Computed values

With SevenNet-0 (machine-learned potential), we obtain for cubic SrRu2SnO6 [No. 225] a mean atomic volume of 12.5 Å³ per atom.